Calculated properties

With WC, we obtain for the (11-20) Hg2Zn2SeTe3 surface [P3m1] (8.7 Å film) an IP of 5.30 eV.

Calculations on the (11-20) ilmenite NiTiO3 surface [R-3] (5.0 Å film) with HISS (remark: not the ground state) yield an IP of 8.10 eV.

With DFT-HSE06, we obtain for the (010) surface of CdHg4SeTe4 [Imm2] (4.6 Å film) an IP of 5.54 eV.

With DFT-r2SCAN, we obtain for the (11-20) ZnReF6 surface [R-3] (12.9 Å film) an IP of 6.20 eV.

Calculations on a nanosheet of GeRhTe3 [R-3] (2 layers) with rVV10 yield an IP of 4.99 eV.

Calculations on a nanosheet of VCl3 [P-31m] (1 layer) with HSE06+D3 yield an IP of 7.84 eV.

Calculations on a sheet of MgV2O2F8 [C2/m] (1 layer) with r2SCAN+rVV10 yield an IP of 10.23 eV.

With HSEsol, we obtain for the (11-20) SnGe3S2Se2 surface [R3m] (9.8 Å film) an IP of 4.82 eV.